DFT results

GGA-PBE gives silicon (Ia-3, no. 206) a bulk modulus of 83 GPa. In experiments on it, the bulk modulus is 117 GPa (Si-III (bc8), pressure derivative fixed at 5, compression). MACE-MPA-0 (machine-learned potential) predicts that InAlO3 (Cm) has a bulk modulus of 89 GPa.